Computed values

Within HSE06, the N$_{i}$–Al$_{Ga}$ center in GaN (charge +1, spin 1, about Cs symmetry, nucleus: Ga with 4 N at 1.92 to 1.95 Å, 4.56 Å from the atom with the most spin, mean of 2 alike) is found to have a nuclear quadrupole coupling constant (NQCC) of gallium-69 of -7.21 MHz, an asymmetry parameter η of 0.25, a Voronoi spin population of the atom of 0.003 electrons, a PAW-sphere s spin population of the atom of 0.001 electrons, a p contribution to the site's PAW-sphere spin magnetisation of 0.002 electrons and a d contribution to the site's PAW-sphere spin magnetisation of 0.001 electrons.

A Zn$_{Ga}$ center in beta-Ga$_2$O$_3$ (charge 0, spin 1/2, on the Ga site with 4 O at a mean 1.84 Å, about Cs symmetry, nucleus: Ga with 4 O at 1.83 to 1.87 Å, 4.43 Å from the atom with the most spin, mean of 2 alike) was studied in HSE06, where its nuclear quadrupole coupling constant (NQCC) of gallium-69 equals -15.2 MHz, its asymmetry parameter η equals 0.87, its Voronoi spin population of the atom equals 0.001 electrons, its p contribution to the site's PAW-sphere spin magnetisation equals 0.001 electrons and its d contribution to the site's PAW-sphere spin magnetisation equals 0.001 electrons.

A vacancy of In in InGaZnO4 [P2/m] (Ga and Zn ordered in rows, charge -1, spin 1, on the In site with 6 O at a mean 2.19 Å, about C2h symmetry, nucleus: Ga with 5 O at 1.86 to 2.21 Å, 3.97 Å from the atom with the most spin, mean of 4 alike) was studied in DD-PBE0 on HSE06 geometries (remark: this charge is never the stable one), where its nuclear quadrupole coupling constant (NQCC) of gallium-69 equals -9.83 MHz and its Voronoi spin population of the atom equals 0.000 electrons.